DFT results

MoRh (R-3m) (under -1% of biaxial strain in the (0001) plane ({111} on the underlying cubic axes)) was studied in DFT-PBEsol, where its mean density of states in a window of roughly ±0.4 eV centred on EF equals 0.943 states/eV per atom.

Within DFT (LDA), Sr2ZrRuO6 (I4/m) is found to have a mean density of states in a window of roughly ±0.4 eV centred on EF of 0.362 states/eV per atom, a spin polarization around the Fermi energy of -38.22 % and a largest single-site spin moment (m_max) of 1.250 Bohr magnetons.

Within DFT-PBE, the neutral C_N defect in Ti2CN (Pmm2) (32-atom cell) (remark: doubtful) is found to have a mean density of states in a window of roughly ±0.4 eV centred on EF of 0.608 states/eV per atom.

Within DFT-PBE, a neutral Nb vacancy in A15 Nb3Ga (Pm-3n) (32-atom cell) is found to have a mean density of states in a window of roughly ±0.4 eV centred on EF of 1.147 states/eV per atom.